Simulation summary

Crystal; Symmetry; Case; Functional; Remark; Result
Hg4 Se3 Te3 Zn2; Pm; gold atom occupying a mercury lattice site (Au_{Hg}) (site 4 of 4), 1 in 8; r2SCAN+rVV10; doubtful: the moment doesn't fit the electron count, so bands are partly filled on this k-mesh; calculated gap between filled and empty levels 0.000 eV
Cu3AsS4; P-43m; Cd substituting for As, 1 in 4; OFR2; doubtful: it includes the strain energy of another functional's geometry; substitution energy -0.87 eV
CdHgS2; R3m; (11-20) surface, 6.2 Å film; DFT-r2SCAN; -; surface energy 0.38 J/m2
Hf3 Se4 Te2; C2/m; two-dimensional (2D) nanosheet, 2 layers; rVV10; -; ionization energy 5.05 eV